rev-vdW-DF2 predicts that ordered Hf0.8Ti0.2C (1 0 0) [#87] (7.2 Å slab) (remark: doubtful: it includes the strain energy of another functional's geometry) has a specific surface energy of 2.78 J m⁻².

DFT (r2SCAN) predicts that BaIn2Y (1 1 0) [#123] (5.5 Å slab) has a specific surface energy of 0.70 J m⁻².

DFT (r2SCAN) gives C2OTi4 (0 0 1) [#12] (4.6 Å slab) a specific surface energy of 2.21 J m⁻².

SevenNet-0 (machine-learned potential) gives Mg4Rh5Sc (1 1 0) [#123] (6.6 Å slab) a specific surface energy of 1.61 J m⁻².

HSEsol predicts that Cu3InO2 (1 1 0) [#64] (9.2 Å slab) (remark: doubtful: it includes the strain energy of another functional's geometry) has a specific surface energy of 0.58 J m⁻².

DFT (r2SCAN) predicts that Al3Zr2 (1 1 0) [#83] (9.4 Å slab) has a specific surface energy of 2.22 J m⁻².

MACE-MPA-0 (machine-learned potential) predicts that AgGaZn2 (1 1 0) [#123] (9.6 Å slab) has a specific surface energy of 0.42 J m⁻².

MACE-MPA-0 (machine-learned potential) gives CoMnRuSn (1 1 0) [#216] (4.3 Å slab) a specific surface energy of 1.44 J m⁻².

EAM (force field) predicts that Mo3Ta4 (11-20) [#160] (6.8 Å slab) has a specific surface energy of 2.14 J m⁻².

DFT-PBEsol gives Co2InNb2 (1 0 0) [#127] (10.5 Å slab) a specific surface energy of 2.38 J m⁻².

DFT-PBEsol gives the (110) surface of Ti3TaRu4 [P4/mmm] (10.9 Å film) a specific surface energy of 2.70 J m⁻².

r2SCAN+rVV10 gives Sb2ScY (1 0 0) [#59] (8.4 Å slab) a specific surface energy of 1.27 J m⁻².